Computed values

crystal; symmetry; case; theory; remark; result
sinoite (disilicon dinitride oxide); -; pair made of a B substitutional on Si and a P substitutional on Si, charge -1, spin 1/2, about C1 symmetry, nucleus: Si with 1 O at 1.63 Å and 3 N at 1.71 to 1.74 Å, 3.16 Å from the atom with the most spin; r2SCAN on HSE06 geometries; this charge is never the stable one; ∫(ρ↑ − ρ↓) dV over the atom's Voronoi cell 0.021 electrons
amorphous In-Ga-Zn-O (In:Ga:Zn = 3:2:1); -; "In atom (bonded to 6 O; 3.65 Å from the defect) (the higher in coupling of 2 such) at interstitial H (charge -1; as H on metal; nearest metals Ga at 1.6 Å, Ga at 2.9 Å, In at 3.0 Å, Zn at 3.5 Å and Ga at 3.5 Å)"; r2SCAN; "such values missed their lab check, which had only other elements; a learned potential made the glass; usually not the lowest form at this charge"; "¹¹⁵In NQCC (C_Q) 209 MHz; asymmetry ηQ of the quadrupole coupling tensor 0.62"
AlH(CH3)Cl surface species on a NiAl(100) slab with aluminum termination; -; -; optB88-vdW//rev-vdW-DF2; the same calculation in rev-vdW-DF2 missed its lab check; "surface binding energy of the adsorbate, Eb (negative if bound) -2.56 eV; energy of formation from Al(s), CH4(g), HCl(g) and H2(g) -2.80 eV"
CH3CH2I* → CH2CH2I* + H* on Ru(0001) precovered with 2.9 CH2CHCH2/nm²; -; cell cross-section 1.02 nm^2; harmonic transition-state theory on r2SCAN+rVV10//rev-vdW-DF2; "the same calculation in rev-vdW-DF2 missed its lab check on clean surfaces' barriers; an adsorbed state may be short-lived"; log10(k_rev/s⁻¹) at 300 °C, per site at unit coverages 6.9
bare, unpassivated (001) surface of the monoclinic polymorph of HfO2; -; "surface Hf atom (bonded to 6 O; 0.9 Å below the adsorbate-free surface's top heavy atom) beside reacted SiH3(NiPr2) (split into C6H16NSi (on Hf and O) and H (on Hf)), areal coverage of 0.95 per square nanometer"; PBEsol ΔSCF on r2SCAN+rVV10 geometries; "its lab check passed, but had no case like this; the surface is metastable, as it has a lower form; other products may be lower; less sure for a transition metal in a compound"; hafnium 4f7/2 core-electron binding energy shift (ΔCEBE) from the same level in the substrate -0.04 eV
AlSb (F-43m) with 6.25% of the Al atoms replaced by Mg (1.1×10²¹ cm⁻³); -; periodic dopant array, charge state q = 0, cell fixed to the undoped r2SCAN+rVV10 lattice, no SOC; LAK on r2SCAN geometries; not checked against measurements; "doped-to-undoped band velocity ratio at the Fermi surface, corrected for supercell band folding 0.94; Bloch character of the unfolded band at the Fermi energy 82 %; contribution of magnesium orbitals to the band on the Fermi surface (FS) 1.2 %; Fermi-surface band character from the original atom on the dopant site, before substitution 1.0 %"
wurtzite gallium nitride; -; pair made of a Ge substitutional on Ga and a Ga vacancy, total magnetic moment 1 μB for q = -1 and 0 μB for q = -2; DD-r2SCAN; such values missed their lab check; "vertical emission energy for radiative capture of an electron by the defect in charge state -1 0.83 eV; optical ionization energy (vertical) for electron detrapping from charge -2 2.13 eV; vertical emission energy for recombination of a valence band hole with the defect in charge state -2 1.56 eV; vertical optical ionization energy, hole to the valence band, initial charge state -1 2.86 eV"
a single W adatom on Si(111), with one F on each top Si atom; -; -; r2SCAN+rVV10; "this method missed its lab check on barriers; the search for paths was incomplete; a lower site may have been missed; the adatom is metastable, as it's lower once it enters or rearranges the surface; it may sink or react before it hops; assumes that the spin changes freely along the path; an idealized termination"; minimum activation energy for surface diffusion by hopping 1.448 eV
the aqueous cleavage of the Si-N bond of Si(NH2)2(OH)-N(SiH3)2 (a cluster model of silicon nitride) by H2PO4⁻; -; 3 further explicit waters, etchant at 1 mol/L, associative path; ωB97M-V/SMD//B3LYP-D4; this method missed its lab check; "electronic energy of the reactant complex relative to the isolated reactants -54.2 kJ/mol; electronic energy of the Si–O bond-forming first transition state with respect to the separated reactants -36.0 kJ/mol; electronic energy change from the separated reactants to the first intermediate (adduct) -41.9 kJ/mol; relative electronic energy of TS2 (H transfer, separated reactants as zero) -33.8 kJ/mol; electronic energy of the second reaction intermediate (adduct) measured from the reactants at infinite separation -94.8 kJ/mol; ΔE(TS3, H transfer) relative to isolated reactants -49.4 kJ/mol"
C-type lanthanum oxide; -; Si substitutional on O, chemical potentials referenced to the elemental phases; rev-vdW-DF2 with HSE06 band edges; "an unsure finite-size correction; not checked against measurements"; "E_form (EF at midgap) 4.60 eV; q minimizing the formation energy E_f(q) at EF = Eg/2 above the VBM 5 e"
a Si vacancy with 3 N in place of 3 C beside it near the interface of nitrided SiO2 on the polar faces of 4H-SiC; -; 3.2 Å into the 4H-SiC from interface 1, the Si face, (0001), of 4H-SiC against nitrided SiO2; r2SCAN; "one site in one model; the defect moves or rebonds away from this site; its rebonding leaves an atom further out short of a bond; not checked against measurements"; passivation reaction energy (negative if exothermic) exchanging atoms with N2 molecules and graphite (Fermi level at mid-gap of 4H-SiC) -9.50 eV
aluminum (Al); Fm-3m; solute Ag on the (111) surface, vicinal (332) face without reconstruction, 13.1 Å terraces separated by close-packed B ledges (triangular microfacets), one Ag solute per 8.5 Å of ledge, replacing an outermost-layer Al atom at the foot of the ledge; PBEsol; -; "vertical position with respect to the bulk-terminated step edge (positive upward) -2.05 angstrom; signed horizontal distance from the ideal, unrelaxed step edge (downhill positive) 1.01 angstrom; shortest Ag-Al interatomic distance 2.74 angstrom"
amorphous In-Ga-Zn-O (In:Ga:Zn = 5:1:3); -; "Zn atom (bonded to 4 O; 3.53 Å from the defect) at an O vacancy holding one H (charge -1; as H on metal; the missing O was bonded to 2 In and 2 Zn; nearest metals In at 1.6 Å, In at 2.0 Å, Zn at 2.1 Å, Zn at 3.2 Å and Zn at 3.5 Å)"; r2SCAN; "not checked against measurements; a learned potential made the glass; metals trap two of the electrons, and in HSE06 such forms are almost never as stable as charge +1; without the cell's charged background, about 0.2 eV higher per unit of positive charge; with the core hole its sign may differ"; "Zn 1s BE shift (initial state only) vs. mean Zn BE of the defect-free film 0.17 eV; initial-state Zn 1s core-level binding energy shift relative to the same atom in the defect-free structure -0.02 eV"
V_O + H near the interface of a-La2O3 on a-SiO2; -; z = 1.6 Å into amorphous SiO2, with z = 0 at interface 1; r2SCAN; "one site in one model; not checked against measurements"; Eb (positive if bound) vs. interstitial H 3.5 Å into amorphous SiO2, EF at the conduction band minimum of amorphous La2O3 0.32 eV
4H-SiC; P63mc; S on C's site next to interstitial C, on the hexagonal site of C, net spin 0 μB at charge 0 and 1 μB at charge -1; HISS; "it has rearranged away from the named sites; from an extrapolated curve; such values missed their lab check"; "E_rel (q = -1, from the q = 0 geometry) 0.51 eV; mean number of phonons emitted (Huang–Rhys factor) on relaxing in charge state -1 from the charge 0 geometry 8.2"
MoOCl3* → MoOCl2* + Cl* on Mo(110) precovered with 3.6 C2H5/nm²; -; cell cross-section 1.12 nm^2; r2SCAN+rVV10//rev-vdW-DF2; "the same calculation in rev-vdW-DF2 missed its lab check on clean surfaces' barriers; it may split as it lands; the layer rearranges into a higher form than its reference, and a lower one may exist; further bonds break past the saddle"; activation barrier relative to the adsorbed reactant 0.22 eV
amorphous In-Ga-Zn-O (In:Ga:Zn = 1:4:1); -; "Ga atom (bonded to 5 O; 3.48 Å from the defect) at an O vacancy (charge 0; the missing O was bonded to 1 In, 2 Ga and 1 Zn; nearest metals Ga at 1.5 Å, Zn at 1.7 Å, Ga at 2.3 Å, In at 2.3 Å and Ga at 3.5 Å)"; r2SCAN; "not checked against measurements; a learned potential made the glass; with the core hole its sign may differ"; "Ga 1s BE shift (initial state only) vs. mean Ga BE of the defect-free film -0.24 eV; initial-state Ga 1s core-level binding energy shift relative to the same atom in the defect-free structure 0.04 eV"
cubic boron arsenide; F-43m; pair made of a C substitutional on As and H in an interstitial position, charge 0, C3v symmetry, local vibrational mode: the 7th highest of 9, in a phonon gap; r2SCAN; its lab check passed, but had no case like this; "wave number within the harmonic approximation 551 1/cm; harmonic LVM frequency (defect carbon as ¹³C instead of ¹²C) 549 1/cm"
substitutional Pd on a top-layer Si site of the Mo/Si-terminated tetragonal MoSi2(110) surface; -; -; rev-vdW-DF2; -; "height h of Pd above the top atoms of the bare surface 0.37 angstrom; Pd offset from the lattice site 0.37 angstrom; minimum Pd–Si interatomic distance 2.64 angstrom; minimum Pd–Mo interatomic distance 2.65 angstrom; net Bader charge of Pd -0.46 e; maximum atomic displacement d_max in the host 0.04 angstrom"
B4 zinc oxide; -; pair made of a N substitutional on O and a S substitutional on O, charge 0, spin 1/2, about Cs symmetry, nucleus: N with 4 Zn at 1.97 to 1.98 Å, part of the defect and with the most spin; HSE06; -; "¹⁴N A-tensor eigenvalue of smallest magnitude -9.51 MHz; ¹⁴N HFC principal value Aii (second largest in magnitude) -9.68 MHz; largest-magnitude principal value of the ¹⁴N hyperfine tensor 85.9 MHz; core spin-polarisation contribution to the ¹⁴N Fermi contact term -32.9 MHz"
cubic zinc-blende GaN with 16.7% of the cations substituted by Zn and 16.7% by Sn; -; zero stress, one Ga32Zn8Sn8N48 special quasirandom structure (SQS); r2SCAN+rVV10; -; "effective number of nearest neighbors of N 3.9; average bond length of N 1.979 angstrom"
a-SiO2 with F (reconstructed); -; one impact of a neutral 50 eV Ar atom, normal incidence, on a line 0.81 Å from F at the top and 1.47 Å from Si 1.3 Å below the top, slab at 0 K, depth measured down from the highest host atom, negative above it; r2SCAN molecular dynamics; "the total energy wasn't well conserved; one trajectory, not a mean; a learned potential made the glass"; "potential energy change ΔV at 24.6 fs along the trajectory 4.81 eV; potential energy change ΔV at 31.2 fs along the trajectory 6.26 eV; potential energy change ΔV at 67.4 fs along the trajectory 19.07 eV; potential energy change ΔV at 187.8 fs along the trajectory 22.63 eV; potential energy change ΔV at 421.1 fs along the trajectory 13.65 eV; potential energy change ΔV at 670.5 fs along the trajectory 8.69 eV"
gaseous Rh(EtCp)(CO)2; -; name: dicarbonyl(ethylcyclopentadienyl)rhodium; G0W0@ωB97X-D3(BJ)//ωB97X-D3(BJ); not checked against measurements; "negative of the energy of occupied level 7 relative to vacuum, counted from the highest, degenerate levels grouped 12.5 eV; negative of the energy of occupied level 8 relative to vacuum, counted from the highest, degenerate levels grouped 12.8 eV; negative of the energy of occupied level 9 relative to vacuum, counted from the highest, degenerate levels grouped 13.4 eV; negative of the energy of occupied level 10 relative to vacuum, counted from the highest, degenerate levels grouped 13.8 eV; negative of the energy of occupied level 11 relative to vacuum, counted from the highest, degenerate levels grouped 14.3 eV; negative of the energy of occupied level 12 relative to vacuum, counted from the highest, degenerate levels grouped 14.8 eV"
Al3 As4 In1; P-43m; C substitutional on Al, ordered alloy; HSE06; this method missed its lab check on levels; "zero-phonon line energy E_ZPL for capture of a hole by the defect with charge 0 1.38 eV; lattice relaxation energy for hole capture by the 0 charge state 0.19 eV; average phonon energy ⟨ħω⟩ for hole trapping at a defect of charge 0 31 meV; lower limit of the Huang-Rhys parameter for hole capture at q = 0 6.2; classical barrier for nonradiative hole capture in charge state 0 1.82 eV; emission maximum assuming radiative hole capture by a center of charge 0 1.18 eV"
rhombohedral LaAlO3; R-3c; N on O's site next to N on O's site, charge 0, atom: Al with 4 O at 1.81 to 1.97 Å and 2 N at 1.86 to 1.89 Å, 1.9 Å from the defect; PBEsol ΔSCF on r2SCAN geometries; such values missed their lab check, which had only other elements; Al 2p core-level shift relative to the perfect crystal -0.76 eV
InAl7N8; Cm; interstitial Au, an ordered alloy; DD-RSH-CAM; "a lower state may be missing; spin-orbit coupling matters here, and is left out; less sure for a partly filled d or f shell; a charge may not be stable; this method missed its lab check"; "(+4/+1) charge transition level above the VBM 0.19 eV; (+4/+1) charge transition level below the CBM 5.03 eV"
platinum dialuminide (PtAl2); Fm-3m; cubic fluorite, shear plane (001), shear direction [110], all other σij = 0; r2SCAN; past the first instability in r2SCAN; "smallest aluminum–aluminum separation at maximum stress between atoms that were neighbours at zero strain 2.68 angstrom; max. Al-Al interatomic distance at max. stress (zero-strain neighbor list) 3.61 angstrom; minimum Pt–Al distance at maximum stress among atoms that are neighbors in the unstrained crystal 2.44 angstrom; length of the longest original Pt–Al bond at the stress maximum 2.94 angstrom"
Ag substituting for Ta in amorphous Ta4N; -; arithmetic mean over sites; RPBE on r2SCAN geometries; "not checked against measurements; a learned potential made the glass; only 2 sites gave a value; sites were chosen for an easy hop of the host's atom"; vacancy binding energy, Eb, with a neighbouring Ta vacancy (positive if attractive) 0.10 eV
polar orthorhombic (Pca21) ZrO2 with Y on 6.25% of the cation sites and W on 3.12% of the cation sites; -; stress-free, one quasi-random Zr29Y2WO64 cell; r2SCAN; not checked against measurements; "VRH bulk modulus 190 GPa; Hill shear modulus, GH 101 GPa"
rhodium (Rh); Fm-3m; cleavage through a sheet of W on Rh sites in the (111) plane, 4.0 W atoms/nm² (1 per 4 primitive surface cells), charge-neutral supercell, cleaved between atomic layers 2.19 Å apart; r2SCAN+rVV10 on r2SCAN geometries; "the same calculation in r2SCAN missed its lab check; r2SCAN probably overstates the clean faces' magnetism"; "segregation energy per W atom from the bulk to the relaxed fracture surface (negative for an embrittler) 0.59 eV; relative change in relaxed cleavage energy compared with the pristine crystal 7.1 %"
α-alumina; -; pair made of a Cl substitutional on O and a Ge substitutional on Al, global-minimum configuration found for each charge state; r2SCAN; not checked against measurements; "relaxation volume at charge -1, Fermi level at the top of the valence band 25.4 Å^3; relaxation volume in charge state -1 with the Fermi level at the conduction band minimum 17.5 Å^3"
gadolinium-doped HfO2 in the polar Pca2_1 phase, Gd on 6.25% of cation sites with compensating V_O on 1.56% of O sites; -; epitaxially strained to the (111) plane of the polar phase at +2% biaxial strain, in its own lowest-energy orientation, single Hf30Gd2O63 SQS; HSE06 on r2SCAN+rVV10 geometries; not checked against measurements; relative energy with respect to the ferroelectric Pca2_1 film 0.0 meV per formula unit